Calculated properties

Crystal	Symmetry	System	Method	Remark	Result
clean Ta(110)	-	surface Ta atom (bonded to 10 Ta, and to S of the adsorbate; 0.1 Å above the adsorbate-free surface's top heavy atom; one of 2 alike) beside intact adsorbed EtSH, coverage 0.81 per nm²	RPBE ΔSCF on r²SCAN+rVV10 geometries	its lab check passed, but had no case like this; at best metastable, as a reacted form is lower	binding energy of the Ta 4f7/2 photoemission line (zero at the Fermi level, calibrated using one measured line) 21.93 eV; ΔEB(Ta 4f7/2) relative to the substrate line 0.36 eV
6-layer stack of WSe2 in AbA BcB AbA BcB CaC AbA stacking	-	sites lettered from the bottom, anions in capitals	optB86b-vdW	not checked against measurements	mean electrostatic potential at the atomic positions in layer 2 referenced to that in layer 1 (bottom layer counted first) -39.2 mV; mean electrostatic potential at the atomic positions in layer 3 referenced to that in layer 2 (bottom layer counted first) 47.8 mV; mean electrostatic potential at the atomic positions in layer 4 referenced to that in layer 3 (bottom layer counted first) -49.5 mV; mean electrostatic potential at the atomic positions in layer 5 referenced to that in layer 4 (bottom layer counted first) -50.8 mV; mean electrostatic potential at the atomic positions in layer 6 referenced to that in layer 5 (bottom layer counted first) -58.5 mV
Al	Fm-3m	randomly placed Ta atoms on Al sites, 5.8 per 100 lattice sites	DFT-PBEsol	-	DOS at EF 0.41 states/(eV atom)
amorphous In-Zn-O with In:Zn = 5:1	-	In atom (bonded to 6 O; 2.88 Å from the defect) at interstitial H (charge +1; as a hydroxyl; nearest metals In at 2.6 Å, In at 2.8 Å, In at 2.9 Å, In at 2.9 Å and In at 3.1 Å)	DFT-r2SCAN	such values missed their lab check, which had only other elements; a learned potential made the glass	¹¹⁵In nuclear quadrupole coupling constant (C_Q) 136 MHz; EFG asymmetry parameter η 0.80
N on Si's site near the interface of SiO2 on the polar faces of 4H-SiC	-	0.6 Å into the 4H-SiC from interface 2, the C face, (000-1), of 4H-SiC against SiO2, at a site bonded to 4 C	DFT-HSE06	one site in one model	net spin magnetic moment in charge state +1 0.00 μB; shortest bond length of the N atom, to Si, charge state +1 1.751 angstrom; IAO-based partial atomic charge on N at total charge +1 -1.07 e
4H-silicon carbide	-	sulfur-fluorine pair (S_{C}–F_{i}), 4H polytype, charge -1, on the C site with 4 Si at 1.88 to 1.90 Å	DFT-r2SCAN	-	Bader charge of one Si atom 1.7 Å from the defect center 2.74 e; average Bader charge of 2 Si atoms 2.2 Å from the defect center 2.69 e; average Bader charge of 4 C atoms 2.6 Å from the defect center -2.69 e; average Bader charge of 2 Si atoms 2.8 Å from the defect center 2.75 e; Bader charge of one Si atom 3.1 Å from the defect center 2.71 e; Bader charge of one Si atom 3.4 Å from the defect center 2.09 e
the gas-phase protolysis Co(Me-amd)2 + HI → Co(Me-amd)I + HMe-amd	-	HMe-amd: N,N'-dimethylacetamidine, Me-amd: N,N'-dimethylacetamidinate	ωB97X-D3(BJ)	-	length of the new cobalt–iodine bond in the first reaction product 2.46 angstrom; Mayer bond order of the new Co-I bond in the first product 1.07; Hirshfeld atomic charge of cobalt in product 1 0.34 e; length of the newly formed H–N bond in the second product 1.00 angstrom; MBO(H–N) for the new bond in the second product 0.97
β-gallium(III) oxide	C2/m, monoclinic	calcium-titanium pair (Ca_{Ga}–Ti_{Ga}), charge 0, on the Ga site with 6 O at 1.94 to 2.07 Å, atom: O with 1 Ti at 1.81 Å, 1 Ga at 1.85 Å and 1 Ca at 2.26 Å, 1.8 Å from the defect	PBEsol ΔSCF on r²SCAN geometries	such values missed their lab check	O 1s XPS chemical shift vs. the equivalent site in the defect-free crystal 0.04 eV; O 1s core-level shift with respect to the site-averaged pristine bulk value -0.17 eV
monoclinic HfO2	P21/c	Mg on Hf's site, charge +1, 1 unpaired electron	DFT-r2SCAN	rough, as a distortion around the defect is nearly unstable	Mg–O stretching force constant for the nearest O atom 3.7 eV/Å²; Mg–O stretching force constant for the 2nd nearest O atom 3.0 eV/Å²; Mg–O bond-stretching force constant k (3rd closest O atom) 6.0 eV/Å²; Mg–O stretching force constant for the 4th nearest O atom 2.1 eV/Å²; Mg–O stretching force constant for the 5th nearest O atom 0.4 eV/Å²; Mg–O stretching force constant for the 6th nearest O atom -0.6 eV/Å²
wurtzite ZnO	P63mc	Ag on Zn's site next to Sn on Zn's site, charge +2, spin 1/2, about C1 symmetry, nucleus: O with 2 Zn at 1.95 to 1.99 Å, 1 Ag at 2.08 Å and 1 Sn at 2.15 Å, 2.08 Å from the atom with the most spin	DFT-HSE06	-	¹⁷O HFC principal value Aii (lowest in magnitude) 0.07 MHz; intermediate-magnitude principal value of the ¹⁷O hyperfine tensor -0.63 MHz; ¹⁷O principal hyperfine coupling constant (largest in magnitude) -43.4 MHz; A_iso^core(¹⁷O) 11.9 MHz
Ge–Si bond cleavage in Ge(SiH3)2(OH)-SiH3 (a cluster model of SiGe) by HF together with H3O⁺ in aqueous solution	-	3 further explicit waters, etchant at 1 mol/L, its parts already together, an alternative to the lowest path found, dissociative path	ωB97M-V/SMD//B3LYP-D4	this method missed its lab check; rough, as a constrained structure stands in for a saddle; ωB97M-V's barriers for Ge and SiGe are far above those from measured etch rates	Gibbs energy of activation at 25 °C taken as the largest increase from the reactants or any preceding minimum 177.3 kJ mol⁻¹
breakup of surface-bound Mo(C6H6)(CO)3 into adsorbed Mo(CO)3 and C6H6 fragments on the (110) face of molybdenum already carrying 9.1 NH per square nanometer	-	1.75 nm² cell	optB88-vdW//rev-vdW-DF2	the same calculation in rev-vdW-DF2 missed its lab check on clean surfaces' barriers; the layer rearranges into a lower form than its reference; counts from the reactant's rearranged layer; the top may be too high, as its layer is in a higher form than the reactant's; only an estimate, as no saddle converged	activation barrier relative to the adsorbed reactant 2.07 eV
TaSi2 (tantalum disilicide)	P6222, hexagonal	potassium diffusion by exchange with a vacancy, on Si's site, paired with a vacancy of Si	DFT-r2SCAN	-	net Bader charge of the K atom in the transition state 0.46 e; K magnetic moment at the saddle point 0 μB; relaxation volume at the saddle point 14.8 Å^3; nearest potassium-silicon distance at the transition state 2.72 angstrom; nearest potassium-tantalum distance at the transition state 2.73 angstrom
α-cristobalite SiO2(101) with 4.9 single silanols per nm²	-	band of the O-H stretch of OH bonded to Hf (the lower in wavenumber of 2 such; one mode per cell) at the reacting site after the step Hf-O-H* + SiH(NMe2)3 → Hf-O-SiH(NMe2)2* + HNMe2 (earlier: HfCl4 binds at O-H and loses Cl as HCl, then H2O replaces the grafted group's Cl with OH, releasing HCl (three times)), 1.6 nm² cell	DFT-PBEsol	not checked against measurements; the product may have lower forms; rough, from few k-points	sum of the two in-plane components of the infrared intensity per cell 51 km/mol
amorphous LaAlO3 network	-	one Ar atom, at one cell's bottleneck, in a ring of 1 Al, 3 La and 4 O atoms, centred 1.14 Å from the nearest atom of the undisturbed glass, closest contact Ar to O 2.52 Å	r²SCAN+rVV10	not checked against measurements; a learned potential made the glass; bonds of the glass change	gas permeation barrier, taken as the maximum insertion energy along the easiest path through the glass with respect to the free gas 3.69 eV; migration barrier from the lowest-energy site to the highest saddle point on the most favorable path through the glass 2.58 eV; permeation-barrier zero-point correction ΔE_ZPE 0.03 eV
H-covered In0.25Ga0.75N(0001)	-	reaction H* + H* → H2(g) (recombinative desorption) at two neighbouring top atoms (Ga-H and Ga-H), H on three top atoms in four, 1.11 nm² cell	HSE06-D3(BJ)//r²SCAN+rVV10	not checked against measurements; one random arrangement of the alloy	energy of reaction to the separated products 2.45 eV; reaction energy, final state = products on the surface before desorption 2.22 eV; E_des of the gaseous product 0.22 eV
oxygen vacancy with incorporated hydrogen near the interface between amorphous Al2O3 and the amorphous SiO2 beneath it	-	5.2 Å into the amorphous Al2O3 from interface 1	DFT-HSE06	one site in one model; not checked against measurements	energy released on binding a free H atom, with the defect in charge state -1 both before and after 2.91 eV; detachment energy of hydrogen as a free atom when the Fermi level lies at the conduction band edge of amorphous Al2O3 2.23 eV
formation of [Zn(C5H7O2)2(H2O)2] and 2 H2O from [Zn(C5H7O2)(H2O)4]⁺ and C5H7O2⁻ in aqueous solution	-	ligand, in any protonation state: acetylacetonate	ωB97M-V/C-PCM//B3LYP-D4 with no outer waters	the same calculation in ωB97M-V/SMD missed its lab check	log10 K_assoc at T = 25 °C 14.4
Nb (niobium)	Im-3m, cubic	substitutional Co (Nb site) at the 1/2⟨111⟩ dislocation of screw character, Burgers vector 1/2⟨111⟩, line along ⟨111⟩, one defect per 8.5 Å of line	DFT-PBEsol	-	distance between Co and its closest neighboring atom in the bulk 2.76 angstrom; net charge on the cobalt atom from Löwdin population analysis, in the bulk 0.38 e
amorphous In-Ga-Zn oxide (In:Ga:Zn = 3:1:1)	-	O atom (bonded to 2 In and 2 Zn; 3.58 Å from the defect) at an O vacancy with one H 2.1 Å away (charge -1; as H on metal; the missing O was bonded to 1 In and 3 Zn; the metals nearest to the vacant site are Zn at 1.6 Å, Zn at 1.9 Å, In at 2.0 Å, Zn at 2.7 Å and Zn at 3.3 Å)	HSE06 on r²SCAN geometries	such values missed their lab check; a learned potential made the glass; it may ionize in a larger cell; metals trap two of the electrons, and in HSE06 such forms are almost never as stable as charge +1; the sign means little, as η is near 1	C_Q(¹⁷O) -1.42 MHz
hydroxyl-covered m-ZrO2(-111) with terminal OH at 2.3/nm², bridging OH at 2.3/nm² and H2O at 2.3/nm²	-	C atom (in C9H24HfN3; bonded to 3 H and N; one of 3 alike) of the adsorbed product of the step O-H* + Hf(NEtMe)4 → O-Hf(NEtMe)3* + HNEtMe, coverage 0.75 per nm²	PBEsol ΔSCF on r²SCAN+rVV10 geometries	its lab check passed, but had no case like this; the product may have lower forms	C 1s core-level binding energy (CLBE, from the surface's pre-adsorption vacuum level, aligned to one measured peak) 290.06 eV
O diffusion along the symmetric tilt grain boundary of hcp Ti with boundary plane (11-21) and tilt axis [1-100]	-	-	DFT-r2SCAN	this method missed its lab check	Ea along [1-100], with any defect formation energy included 1.76 eV; Ea along [11-2-6], with any defect formation energy included 1.76 eV; minimum activation energy over directions, referenced to bulk diffusion -0.50 eV; activation enthalpy of s·δ·Dgb relative to volume diffusion, lowest-energy direction -0.45 eV
the reaction NH3* + Br* → NH2* + HBr* on Al-terminated D023-ZrAl3(110)	-	-	harmonic transition-state theory on rev-vdW-DF2	this method missed its lab check on barriers	log₁₀(k1/s⁻¹), forward step, per site with θ = 1 for each adsorbed reactant, T = 200 °C -3.3; log₁₀(k1/s⁻¹), forward step, per site with θ = 1 for each adsorbed reactant, T = 300 °C -0.7; log₁₀(k1/s⁻¹), forward step, per site with θ = 1 for each adsorbed reactant, T = 400 °C 1.2; log10 of the backward rate constant in site⁻¹ s⁻¹ at 300 °C and unit coverages 7.6
CuZn	Pm-3m, cubic	in shear on (112) along [-1-11], other stresses relaxed	DFT-r2SCAN	-	energy increase ΔE relative to the unsheared crystal at 6.6% shear strain 1.8 meV per atom; energy increase ΔE relative to the unsheared crystal at 7% shear strain 2.0 meV per atom; energy increase ΔE relative to the unsheared crystal at 10.5% shear strain 3.0 meV per atom
amorphous 3:2:1 indium-gallium-zinc oxide	-	O atom (bonded to 2 In and 1 Ga; 2.82 Å from the defect) at interstitial H (charge -1; as H on metal; nearest metals Zn at 1.7 Å, In at 1.8 Å, In at 2.6 Å, In at 3.3 Å and Ga at 3.7 Å)	DFT-r2SCAN	such values missed their lab check; a learned potential made the glass; usually not the lowest form at this charge	C_Q(¹⁷O) 4.78 MHz; EFG asymmetry parameter η 0.51
slab model of the tetragonal Hf0.5Zr0.5O2 (110) surface (P42/nmc, free-standing, 6 cation layers)	-	indexed on a 3.6 × 3.6 × 5.2 Å cell, Hf and Zr in alternate planes, with 1 HCl taken up on each face per 26 Å² cell	r²SCAN+rVV10	not checked against measurements; the bare film is only metastable; it may have no barrier to the lower form; sensitive to the arrangement of H; only metastable	IE shift vs. bare film (from bulk Ev, avg. of both faces) -0.40 eV
free sheet of graphene	-	one impact of a neutral 50 eV Ar atom, incident along the normal, aimed at a point 0.1 Å from the middle of the widest gap between the top atoms, on a line that passes 1.32 Å from C at the top and 1.36 Å from C at the top, slab at 0 K, at the moment of the greatest force on the projectile	r²SCAN molecular dynamics	one trajectory, not a mean	force felt by the impacting particle 32.5 eV/Å; distance between the projectile and the nearest C atom 1.76 angstrom; depth of the impinging particle referenced to the topmost atom of the host (positive downwards) -0.98 angstrom; projectile KE 25.29 eV
the aqueous equilibrium [Sn(C3H2O4)(H2O)2] + C3H2O4²⁻ ⇌ [Sn(C3H2O4)2]²⁻ + 2 H2O	-	ligand, in any protonation state: malonate	r²SCAN-D4/SMD//B3LYP-D4 with no outer waters	the same calculation in ωB97M-V/SMD missed its lab check; the method's mean absolute error on like measurements is 10.1 log units	log10 K_assoc at T = 25 °C 11.8
amorphous 4:1:1 indium-gallium-zinc oxide	-	O atom (neighbours Ga at 1.92 Å (which has 5 O), Ga at 1.95 Å (3 O), In at 2.19 Å (6 O), In at 2.28 Å (6 O); 3.08 Å from the defect) at an O vacancy with one H 3.2 Å away (charge -1; as H on metal; the missing O was bonded to 2 In, 1 Ga and 1 Zn; the metals nearest to the vacant site are Ga at 1.5 Å, In at 1.9 Å, In at 2.1 Å, Ga at 3.7 Å and In at 3.8 Å)	DFT-r2SCAN	not checked against measurements; a learned potential made the glass; it may ionize in a larger cell; metals trap two of the electrons, and in HSE06 such forms are almost never as stable as charge +1; includes a lasting rearrangement of the glass; without the cell's charged background, about 0.2 eV higher per unit of positive charge; with the core hole its sign may differ	initial-state ΔBE(O 1s) vs. the O mean in the defect-free film 0.71 eV; O 1s binding energy shift in the initial-state approximation, relative to the same atom without the defect 0.98 eV
elementary step N2H4* → NH2NH* + H* on CH2CHCH2-covered Ir(111) with 2.9 preadsorbed CH2CHCH2 per nm²	-	1.03 nm² cell	harmonic transition-state theory on optB88-vdW//rev-vdW-DF2	the same calculation in rev-vdW-DF2 missed its lab check on clean surfaces' barriers; any barrier to entering the layer is left out	log10 of the unblocked reaction probability per gas-surface encounter at 300 °C (no blocking by the layer) -0.9
gaseous Ru(allyl)(CO)2	-	name: (allyl)dicarbonylruthenium	binary-encounter-Bethe (BEB) theory on G0W0 levels//ωB97X-D3(BJ)	not checked against measurements	electron-impact total ionization cross section (TICS) at 10 eV 0.620 Å²; electron-impact total ionization cross section (TICS) at 12 eV 1.78 Å²; electron-impact total ionization cross section (TICS) at 15 eV 3.71 Å²; electron-impact total ionization cross section (TICS) at 20 eV 7.91 Å²; electron-impact total ionization cross section (TICS) at 30 eV 14.1 Å²; electron-impact total ionization cross section (TICS) at 50 eV 19.3 Å²
(001)-oriented polar orthorhombic HfO2 (space group Pca2_1) between short-circuited (110)-oriented molybdenum electrodes	-	8 cation planes thick, bcc Mo strained to fit the film, abrupt single-domain model, polarization counted from cubic fluorite, with 1/2 H added for each outermost cation at its top interface, polarized away from the top interface	TASK on r²SCAN+rVV10 geometries	the same calculation in HSE06 missed its lab check	electron barrier height for polarization directed away from the interface 2.27 eV; conduction-band offset from the electrode Fermi level (P toward the interface) 2.86 eV; hole barrier Φh at the interface with negative bound polarization charge 3.59 eV; hole Schottky barrier height with polarization pointing toward the interface 3.00 eV